With r²SCAN+rVV10, we obtain for a vacuum-separated ZrO2 (100) slab containing 8 cation planes and constructed from the tetragonal structure (space group P42/nmc) (indices for (a, b, c) = (3.6, 3.6, 5.2) Å, substitutional NH on O sites, 3 per 37 Å² on each side) (remark: not checked against measurements; it may have no barrier to the lower form; sensitive to the arrangement of H; only metastable) an interlayer spacing between cation layers 1 and 2 (numbered from the surface with the higher vacuum level) of 1.562 Å, an interlayer spacing between cation layers 2 and 3 (numbered from the surface with the higher vacuum level) of 1.862 Å, an interlayer spacing between cation layers 3 and 4 (numbered from the surface with the higher vacuum level) of 1.826 Å, an interlayer spacing between cation layers 4 and 5 (numbered from the surface with the higher vacuum level) of 1.768 Å, an interlayer spacing between cation layers 5 and 6 (numbered from the surface with the higher vacuum level) of 1.815 Å and an interlayer spacing between cation layers 6 and 7 (numbered from the surface with the higher vacuum level) of 1.895 Å.

Calculations on a free-standing (100) slab of polar orthorhombic (Pca21) Hf0.5Zr0.5O2 with 6 cation layers (P along c, Hf and Zr ordered on alternate planes, 1 NH substituted for as many O per 26 Å² on each face) with r²SCAN+rVV10 (remark: not checked against measurements) yield a distance between cation planes 1 and 2, counting from the positively polarised side of 2.623 Å, a distance between cation planes 2 and 3, counting from the positively polarised side of 2.644 Å, a distance between cation planes 3 and 4, counting from the positively polarised side of 2.640 Å, a distance between cation planes 4 and 5, counting from the positively polarised side of 2.644 Å and a distance between cation planes 5 and 6, counting from the positively polarised side of 2.637 Å.

With r²SCAN+rVV10, we obtain for a free-standing (100) slab of polar orthorhombic (Pca21) HfO2 with 6 cation layers (polar axis along c, 2 NH3 adsorbed on each surface per 25 Å² cell) (remark: not checked against measurements; it may have no barrier to the lower form; only metastable) an interlayer spacing between cation layers 1 and 2 (numbered from the surface, averaged over both faces) of 2.626 Å, an interlayer spacing between cation layers 2 and 3 (numbered from the surface, averaged over both faces) of 2.620 Å and an interlayer spacing between cation layers 3 and 4 (numbered from the surface, averaged over both faces) of 2.618 Å.